First-principles data

compound; space group; experimental value; method; heat of formation [eV/atom]
OsTe2; Pa-3; -; r2SCAN meta-GGA; -0.13
YZn2Ge2; P-3m1; -; r2SCAN meta-GGA; -0.43
SrCaGa6; Imma; -; r²SCAN+rVV10; -0.51
Sb2As2O3Cl6; P-4; -; r²SCAN+rVV10; -1.12
Na2Cu2ZnTe3; Imm2; -; r2SCAN meta-GGA; -0.52
As8O11; P1; -; r2SCAN meta-GGA; -1.17
Y2Zr3O9; P-1; -; r2SCAN meta-GGA; -3.81
RhAsTe; P213; -; r2SCAN meta-GGA; -0.55
GaNbCl6; R-3; -; r²SCAN+D4; -1.36
YbAg4; I4/m; -; DFT (PBE); -0.18
Tl2Se3(PF6)2; P1; -; HSE06 hybrid DFT; -2.21
Y2MoO6; I41/acd; -; HSE06 hybrid DFT; -3.00
NaCaInSb2; Cmc21; -; HSE06 hybrid DFT; -0.65
DyReN2; C2/m; -; r2SCAN meta-GGA; -1.01
CuTl2Se; P4/nmm; -; r2SCAN meta-GGA; -0.18
BiInS2; R-3m; -; r2SCAN meta-GGA; -0.40
BaSb2Te4; P4/mmm; -; r²SCAN+rVV10; -0.40
KTeO2F; Cc; -; r2SCAN meta-GGA; -1.72
BaPt2P2; I4/mmm; -; DFT (PBEsol); -0.78
HfCl (hafnium(I) chloride); R-3m; -; rev-vdW-DF2; -1.40
Zr2AlC MAX phase; P63/mmc; -; DFT (PBE); -0.68
Sn2TeSe3; P-3m1; -; r²SCAN+rVV10; -0.35
Cd2Ta2O6Se; Fd-3m; -; r2SCAN meta-GGA; -2.27
Ba4SiB9N9F12; P3; -; r2SCAN meta-GGA; -2.58
CdInBr3; Pnma; -; r²SCAN+rVV10; -0.89
La3HfBi5; P63/mcm; -; r²SCAN+rVV10; -0.99
Cs4SbP3; Pmmm; -; r²SCAN+rVV10; -0.50
Bi2S2IBr; P2/c; -; HSE06+D3; -0.47
Sr2ThS3; C2/m; -; r2SCAN meta-GGA; -2.20
LuSI; Pmmn; -; r2SCAN meta-GGA; -2.01
Ca3Si2O7; P21/c; formation enthalpy -946.7 kcal/mol, or -3.421 eV/atom; r2SCAN meta-GGA; -3.30
Hf2S3; C2/m; -; r2SCAN meta-GGA; -1.76